Computed values

## supported Ni cluster of 5 atoms on α-SiO₂(101) (cristobalite) with 4.9 single SiOH/nm², best structure from the search, no reaction with the substrate
GGA-PBEsol results
remark: the same calculation in r2SCAN+rVV10 missed its lab check; may include a change of the surface itself; rests on an intact structure that is metastable against reacting with the surface; the program warned about an electronic state; a cluster changed between flat and heaped in this method
E_b/n relative to isolated adatoms (positive = attractive): 1.09 eV
detachment energy of one atom to an isolated adatom: 1.63 eV
E/atom above the bulk metal: 2.34 eV
cohesive energy per atom of the adsorbed cluster, including its bonding to the surface, vs. free atoms (positive = bound): 3.12 eV
fragmentation energy, N → 3 + 2 atoms, both fragments adsorbed: 2.89 eV

## 4-atom Mo cluster adsorbed on Si(111) whose top Si atoms each carry one CH₃, best structure from the search, no reaction with the substrate
r2SCAN+rVV10 results
remark: this method missed its lab check; an atom lies within the surface; includes the cost of raising sunken adatoms to the surface; rests on an intact structure that is metastable against reacting with the surface
E_b/n relative to isolated adatoms (positive = attractive): 0.28 eV
detachment energy of one atom to an isolated adatom: 1.79 eV

## adsorbed silver cluster of 4 atoms on clean α-Al₂O₃(0001), best structure from the search, no reaction with the substrate
HSE06+D3(BJ)//r2SCAN+rVV10 results
remark: the same calculation in r2SCAN+rVV10 missed its lab check; the flat form isn't level
E_b/n relative to isolated adatoms (positive = attractive): 1.19 eV
cohesive energy per atom of the adsorbed cluster, including its bonding to the surface, vs. free atoms (positive = bound): 1.93 eV
fragmentation energy, N → 2 + 2 atoms, both fragments adsorbed: 0.73 eV

## cluster of 2 Cu atoms on TiN(111) where the next N layer is replaced in full by O, best structure from the search, no reaction with the substrate
r2SCAN+rVV10 results
remark: this method missed its lab check; an idealized termination
E_b/n relative to isolated adatoms (positive = attractive): 0.01 eV
detachment energy of one atom to an isolated adatom: 0.02 eV
E/atom above the bulk metal: 2.13 eV
cohesive energy per atom of the adsorbed cluster, including its bonding to the surface, vs. free atoms (positive = bound): 2.01 eV